Calculated properties

1. tetragonal Ta4Rh (I4/m), -1.5% biaxial strain in the (001) plane: DFT-r2SCAN (001) out-of-plane strain 1.707 %
2. LaAu6Si2 (P4/mmm), -0.8% biaxial strain in the (001) plane: DFT-r2SCAN (001) out-of-plane strain 1.316 %
3. tetragonal Ag8Ni (I4/mmm), +3% biaxial strain in the (001) plane: DFT-r2SCAN (001) out-of-plane strain -4.646 %
4. tetragonal U2OsC2 (I4/mmm), +1.2% biaxial strain in the (001) plane: DFT-PBEsol (001) out-of-plane strain -0.630 %